HSE06 run on CdCo2F8Zn (Cmmm) finished: calculated least direct gap = 4.18 eV
r2SCAN+U run on TlNi2SbO6 (R3) finished: hole mass (in the ab plane) = 6.3 m_e, hole mass (along c) = 10 m_e
r2SCAN+rVV10 run on TlCuAsCl6 (C2) finished: sizes of spin moments (with spin-orbit coupling, Cu) = 0.55 μB
r2SCAN run on Ag2As2Ca (I4/mmm) finished: permittivity at 633 nm (ε1) = -1.4, permittivity at 633 nm (ε2) = 14
r2SCAN run on CuDySn (P6_3mc) finished: reflectance (450 nm) = 47 %, reflectance (550 nm) = 56 %, reflectance (633 nm) = 58 %, reflectance (650 nm) = 57 %
r2SCAN run on PrPt5 (P6/mmm) finished: states at Fermi level with spin-orbit coupling = 0.65 per eV per atom
r2SCAN run on AgIn7Mg4 (C2/m) finished: interband ε2 (3 eV) = 5.1, interband ε2 (5 eV) = 1.1
r2SCAN run on Cs2PuO2(OH)2 (P-1) finished: site moments (Pu) = 3.55 μB
r2SCAN run on AuCa5Sn4 (P4/mmm) finished: states at Fermi level with spin-orbit coupling = 0.36 per eV per atom
r2SCAN run on BCu2Rh4Y2 (I4/mmm) finished: states at the Fermi level per eV per atom of its element (Y 4d) = 0.15, states at the Fermi level per eV per atom of its element (Rh 4d) = 0.24, states at the Fermi level per eV per atom of its element (Cu 3d) = 0.030, states at the Fermi level per eV per atom of its element (B 2p) = 0.13
r2SCAN run on CaYNi2As2 (P-3m1) finished: field gradient Vzz (Ni) = 2.42 ×10²¹ V/m², field gradient's asymmetry (Ni) = 0.00, quadrupole coupling size (Ni) = 9.49 MHz, highest NQR line (Ni) = 4.75 MHz, field gradient Vzz (As) = -1.26 ×10²¹ V/m², field gradient's asymmetry (As) = 0.00
HSE06 run on NiSe2Te2 (C2/m) finished: sizes of the largest moments within atomic spheres (Ni) = 0.81 μB